Simulation summary

[DFT-r2SCAN] TiSi2O6 [C2, monoclinic]: calculated energy band gap = 4.80 eV
[DFT-r2SCAN] h-magnesia [P63/mmc, hexagonal], neutral native Mg interstitial, 32-atom supercell (remark: doubtful): total magnetic moment per cell = 0.296 Bohr magnetons, largest local magnetic moment (spin contribution) = 0.005 Bohr magnetons
[DFT-r2SCAN] ScAuGe [F-43m, cubic]: calculated energy band gap = 0.39 eV
[rVV10] VMo3Te4S4 [Pm]: volume = 22.2 Å³ per atom
[DFT-PBE] Ca3La3Pb2 [R-3m, rhombohedral], neutral vacancy on the Pb sublattice (site 2 of 2), 32-atom supercell: average DOS within approximately ±0.4 eV of the Fermi level = 0.989 states/eV per atom
[PET-MAD-S 1.6 (machine-learned potential)] ordered LaMg0.75Zn0.25 [Im-3m, cubic]: Hill shear modulus = 15.28 GPa, Young's modulus E in the Hill approximation = 39.90 GPa, maximum phonon frequency at Γ (simulation cell) = 206.1 cm^-1, mixing energy relative to LaZn and LaMg in the Pm-3m structure = 26.02 meV/atom, Voigt-Reuss-Hill Poisson ratio ν_VRH = 0.306, longitudinal sound velocity vl (polycrystalline) = 3.392 km s⁻¹
[DFT-r2SCAN] (010)-oriented Li3Al2GaO6 surface [C2/m, monoclinic], 8.5 Å thin film: VBM depth below vacuum = 6.29 eV
[DFT-PBEsol] GeSi14C [P3m1]: average DOS within approximately ±0.4 eV of the Fermi level = 0.075 states/eV per atom